r2SCAN predicts that a Ga atom (bonded to 4 O; 3.80 Å from the defect) at an O vacancy holding two H (charge 0; as two H on metals; the missing O was bonded to 1 In and 3 Zn; nearest metals Zn at 1.9 Å, In at 2.0 Å, Zn at 2.1 Å, Zn at 2.9 Å and Zn at 3.1 Å) in a-InGaZnO₄ (low density, 4.75 g/cc) (remark: not checked against measurements; a learned potential made the glass; with the core hole its sign may differ) has a ΔEB(Ga 1s, initial state) with respect to the pristine-film Ga average of -0.45 eV and an initial-state Ga 1s core-level binding energy shift relative to the same atom in the defect-free structure of -0.08 eV.